First-principles data

Ir (fcc) sigma-7 (321)[-111] symmetric tilt grain boundary with P solute, substituting for Ir 0.5 Å from the boundary plane, one solute atom per 0.83 nm² by DFT-r2SCAN (remark: this method missed its lab check) -> segregation energy from a substitutional site in bulk Ir (negative if bound) -1.94 eV
Mn at the Ir(111)/TiN(111) coincidence interface with Ti-terminated TiN, one solute atom per 1.02 nm², matched at 16:13 surface cells, rotated by 13.9°, TiN strained by 0.8% and 0.8% by DFT-r2SCAN (remark: not checked against measurements; an idealized interface, with no sites tried inside the TiN) -> segregation energy from a substitutional site in bulk Ir (negative if bound) (most stable site) -0.04 eV